DFT results

Ga2ZnAg4Ca (R-3m) by DFT (r2SCAN) → resistivity times mean free path along worst axis 18.8 ×10⁻¹⁶ Ω m²
AlAg4 (I4/m) by DFT (r2SCAN) → resistivity times mean free path along worst axis 9.28 ×10⁻¹⁶ Ω m²
Mg4IrBi (C2/c) by DFT (r2SCAN) → resistivity times mean free path along worst axis 47.2 ×10⁻¹⁶ Ω m²
La2MgRuC (P4/mmm) by DFT (r2SCAN) → resistivity times mean free path along worst axis 21.0 ×10⁻¹⁶ Ω m²
Pd3La2P4 (P-4m2) by DFT (r2SCAN) → resistivity times mean free path along worst axis 44.8 ×10⁻¹⁶ Ω m²
VMo2CoP4 (P-3m1) by DFT (r2SCAN) → resistivity times mean free path along worst axis 22.0 ×10⁻¹⁶ Ω m²
AlInSr2 (Amm2) by DFT (r2SCAN) → resistivity times mean free path along worst axis 68.1 ×10⁻¹⁶ Ω m²
NiScAs (Pnma) by DFT (r2SCAN) → resistivity times mean free path along worst axis 564 ×10⁻¹⁶ Ω m²